First-principles data

formula, symmetry, case, method, lowest optical phonon at the zone centre (negative if imaginary) [cm⁻¹]
spinel Y2CdS4, "Fd-3m, cubic", -3% biaxial strain in the (001) plane, PBEsol, 45.32